When Ir2CoNiCu2Al6 (space group I4mm) is calculated with HSE06, the bulk modulus B$_0$ is 179 GPa.

When tetragonal TaNi$_2$Al (space group No. 123) is calculated with HSE06, the bulk modulus B$_0$ is 198 GPa.

When Hg3ZnTe4 (space group I-42m) is calculated with PET-MAD-S 1.6 (machine-learned potential), the bulk modulus B$_0$ is 41 GPa.

We ran PBEsol on trigonal Ga$_3$Al$_2$BN$_6$ (space group No. 156) and found that its bulk modulus B$_0$ is 207 GPa.